| formula | symmetry | system | functional | remark | energy of formation [eV per atom] |
|---|---|---|---|---|---|
| YSc3AlN5 | Imm2 | - | PBEsol | - | -1.77 |
| MnTe$_{5}$ | Cmmm, No. 65 | - | PBEsol | not the ground state | 0.01 |
| NaPb4Ta3O12 | Im-3m | - | LDA | doubtful: it includes the strain energy of another functional's geometry | -2.36 |
| GdRu$_{2}$GeSi | I4mm, No. 107 | - | SevenNet-0 (machine-learned potential) | - | -0.81 |
| Fe$_{5}$PbAl$_{4}$ | P4/mmm, No. 123 | - | PBEsol | - | -0.09 |
| In$_{3}$LaAs$_{2}$ | P$\bar{3}$m1, No. 164 | - | LDA | - | -0.39 |
| MgSiAsP | C2, No. 5 | ordered, space group C2 | PBEsol | - | -0.35 |
| Ta$_{3}$SnC$_{4}$ | Pm, No. 6 | - | LAK | doubtful: it includes the strain energy of another functional's geometry | 0.56 |